First-principles data

We ran r2SCAN+rVV10 on OH adsorbed on TiN(111), with a full layer of NH in the places of the next N (coverage 1.08 per nm², intact) (remark: an idealized termination; a bond of the surface opens) and found that its shortest bond from adsorbate O to surface Ti is 1.82 Å and its largest change in O-H bond length on adsorption is -0.016 Å.
When OH adsorbate on the clean (110) face of rutile-structured TiO2 (non-dissociative adsorption, θ = 0.87 nm⁻²) is calculated with r2SCAN+rVV10 (remark: a self-trapped state could be lower; the gap nearly closes, so it's sensitive to the cell and method; a bond of the surface opens), the shortest bond from adsorbate O to surface Ti is 1.78 Å and the largest change in O-H bond length on adsorption is -0.007 Å.
When OH adsorbed on the TiSi2 (131) facet terminated by silicon and titanium (C54 structure, a axis shortest, c axis longest) is calculated with rev-vdW-DF2, the shortest bond from adsorbate O to surface Ti is 1.80 Å and the O-H bond length within the adsorbate is 0.96 Å.